DFT results

compound	symmetry	theory	remark	result	experiment
CdO	Fm-3m	r²SCAN+rVV10	-	zone-center transverse-optic mode frequency ωTO 275 cm⁻¹	zone-centre TO phonon 32.5 meV
InSb-I	-	rev-vdW-DF2	-	zone-center transverse-optic mode frequency ωTO 168 cm⁻¹	zone-centre TO phonon 179.2 cm⁻¹
NaCl-type SYb	-	optB86b-vdW	-	zone-center transverse-optic mode frequency ωTO 232 cm⁻¹	zone-centre TO phonon 195 cm⁻¹ (300 K)
α-Ge	-	vdW-DF3-opt2	-	zone-center transverse-optic mode frequency ωTO 278 cm⁻¹; longitudinal-optical (LO) phonon frequency at the Brillouin zone center 278 cm⁻¹	zone-centre TO phonon 300.7 cm⁻¹ (diamond structure, 300 K, Raman line, Raman scattering), zone-centre LO phonon 302 cm⁻¹
rocksalt LaS	-	optB88-vdW	-	zone-center transverse-optic mode frequency ωTO 259 cm⁻¹	-
Sc3CrO6	R-3	r²SCAN+D4	the highest polar mode's	zone-center transverse-optic mode frequency ωTO 639 cm⁻¹	-
cubic perovskite BaO3Zr	-	MS2	the highest polar mode's	zone-center transverse-optic mode frequency ωTO 495 cm⁻¹	-
rock-salt SnTe	Fm-3m	GGA-PBEsol	-	zone-center transverse-optic mode frequency ωTO 33.3 cm⁻¹	zone-centre TO phonon 3.2 meV (rock salt, 4 K)